First-principles data

HISS gives an O vacancy with added N near the interface of amorphous SiO2 on amorphous InGaZnO4 (6.4 Å into the amorphous InGaZnO4 from interface 1) (remark: one site in one model; a nearby site is lower; a lower state of another sort isn't counted; a lower structure may be missing; not checked against measurements) a binding energy Eb referenced to an isolated N atom, positive for a bound state, with the defect charge unchanged at +2 of 3.10 eV. DFT-HSE06 gives an O vacancy with added N near the interface of amorphous Al2O3 on amorphous In3GaZn2O8 (6.7 Å into the amorphous In3GaZn2O8 from interface 2) (remark: one site in one model; the defect moves or rebonds away from this site; a lower structure may be missing; includes a wider rearrangement of the stack; an unsure charge correction; not checked against measurements) a dissociation energy for release of a free N atom, EF = E_VBM of a-In₃GaZn₂O₈ of 4.54 eV and an E_bind of N (isolated-atom reference, positive = stable against loss of the atom), EF at mid-gap of amorphous In₃GaZn₂O₈ of 2.28 eV. DFT-HSE06 predicts that an O vacancy with added N near the interface of amorphous Al2O3 on amorphous InGaZn4O7 (2.2 Å into the amorphous InGaZn4O7 from interface 1) (remark: one site in one model; a lower structure may be missing; the passivant doesn't stay bonded at the defect; includes a wider rearrangement of the stack; not checked against measurements) has a dissociation energy for release of a free N atom, EF = E_VBM of a-InGaZn₄O₇ of 4.96 eV. DFT-HSE06 predicts that V_O–N complex near the a-Al₂O₃/a-InGaZnO₄ interface (depth in a-InGaZnO₄ = 1.5 Å, relative to interface 1) (remark: one site in one model; a nearby site is lower; a lower state of another sort isn't counted; a lower structure may be missing; includes a wider rearrangement of the stack; not checked against measurements) has an energy gain on capture of a free N atom (positive if bound), Fermi level at the a-InGaZnO₄ conduction band minimum of 4.71 eV.